DFT results

r2SCAN run on Li2SrNpSe4 (space group P2/m) finished: nearest-neighbour Np–Se distance = 2.79 Å, nearest-neighbour Li–Se distance = 2.82 Å, nearest-neighbour Sr–Se distance = 3.03 Å
r²SCAN+rVV10 run on TlPbI2Cl (space group Cmcm) finished: I quadrupolar coupling magnitude = 296 MHz, position of the highest-frequency peak in the iodine NQR spectrum = 88.7 MHz, EFG tensor eigenvalue Vzz for Cl = 5.39 ×10²¹ V/m², asymmetry parameter η of the Cl EFG tensor = 0.50, Cl quadrupolar coupling magnitude = 10.6 MHz, position of the highest-frequency peak in the chlorine NQR spectrum = 5.53 MHz
r2SCAN run on MgRh2In (space group Fm-3m) finished: K0 = 155 GPa
r2SCAN run on Cu4InP10 (space group R3m) finished: reflectance at a wavelength of 450 nm = 38 %, reflectance at a wavelength of 550 nm = 36 %, reflectance at a wavelength of 633 nm = 35 %, reflectance at a wavelength of 650 nm = 34 %
r²SCAN+U run on YCrSnO6 (space group Cc) finished: computed electronic band gap = 0.37 eV
r2SCAN run on TaNi9Sn2 (space group P4/mmm) finished: plasma frequency = 2.02 eV, vF,rms = 2.42 ×10⁵ m/s, ρλ = 30.9 ×10⁻¹⁶ Ω m², minimum plasma frequency = 1.23 eV, largest principal value of ωp = 2.31 eV, best-axis ρλ = 24.3 ×10⁻¹⁶ Ω m²
r²SCAN+U shifted to the HSE06 gap run on CaCo2F6 (space group P-31m) finished: refractive index n (λ → ∞) = 1.49, high-frequency dielectric constant = 2.21, refractive index at 589 nm = 1.50, Δn (long-wavelength limit) = 0.026, 589 nm birefringence = 0.027, Abbe number = 77
r²SCAN+rVV10 shifted to the HSE06 gap run on ClO2 (space group Pbca) finished: computed absorption onset energy minus bandgap = 0.04 eV, lowest photon energy with direct absorption coefficient α_dir ≥ 10 μm⁻¹ = 1.64 eV, direct-transition absorption coefficient α(589 nm) = 68 per μm, theoretical maximum power conversion efficiency of a 0.5 μm thick solar cell from direct absorption = 28.6 %
r2SCAN run on ScNi3Al2 (space group P6/mmm) finished: average net Bader charge per Sc atom = 1.61 e, average net Bader charge per Ni atom = -1.63 e, average net Bader charge per Al atom = 1.63 e
r²SCAN+U run on ZnMn(SeO4)2 (space group I-4m2) finished: electron effective mass for density of states calculations = 0.38 m_e, effective density of states for electrons at T = 300 K = 5.9e+18 per cm³, ΔE to next CB (same spin) = 1.61 eV, mh* = 7.2 m_e, effective hole mass for density of states calculations = 6.3 m_e, effective valence band density of states (300 K) = 4e+20 per cm³
r2SCAN run on Th3PN3 (space group R-3) finished: Pugh's ductility index (B/G) = 2.10, longitudinal sound velocity = 4.53 km/s, transverse wave speed cT = 2.45 km/s, average sound velocity = 2.73 km/s, characteristic Debye temperature Θ = 294 K, κL,min = 0.69 W m⁻¹ K⁻¹
r²SCAN+U run on Ac2FeCrO6 (space group P4/mmm) finished: computed electronic band gap = 2.13 eV
r2SCAN run on CaFe4B4 (space group P42/n) finished: rigidity modulus = 126 GPa, tensile modulus = 298 GPa, Poisson's ratio (μ) = 0.18, mass per unit volume = 5.35 g/cc, B = 156 GPa, universal anisotropic index = 0.33
r²SCAN+rVV10 run on TlEuPS4 (space group Pnma) finished: average net Bader charge per Tl atom = 0.66 e, average net Bader charge per Eu atom = 1.55 e, average net Bader charge per P atom = 1.54 e, average net Bader charge per S atom = -0.94 e
r2SCAN run on Zr2AgZn2 (space group P4/mbm) finished: DOS at the Fermi level = 0.63 per eV per atom
r2SCAN run on Ra3Si6O9N4 (space group P3) finished: average Bader volume of Ra = 28.4 Å^3, average Bader volume of Si = 3.0 Å^3, average Bader volume of O = 17.0 Å^3, average Bader volume of N = 16.5 Å^3